[MACE-MPA-0 (machine-learned potential)] Al2CuAgO4 in P-6m2, hexagonal: compression modulus = 164 GPa
[r2SCAN meta-GGA] KZnP in P-6m2, on the lattice of RbZnP: compression modulus = 31 GPa
[PET-OMAD-S (machine-learned potential)] Cd3Zn2Te5 in Cm, monoclinic: compression modulus = 43 GPa
[MACE-MPA-0 (machine-learned potential)] Ag5Zn3 in Cmmm, orthorhombic: compression modulus = 78 GPa
[MACE-MPA-0 (machine-learned potential)] Zr2Al2C3 in C2/m: compression modulus = 175 GPa
[PET-OMat-S (machine-learned potential)] VMo2Si3C6 in P3m1, trigonal: compression modulus = 200 GPa
[PET-MAD-S 1.6 (machine-learned potential)] cristobalite-like GeSe2 in I-42d, tetragonal: compression modulus = 21 GPa
[MACE-MPA-0 (machine-learned potential)] Mo4NiGaS8 in F-43m, cubic, on the lattice of Cr4NiGaS8: compression modulus = 121 GPa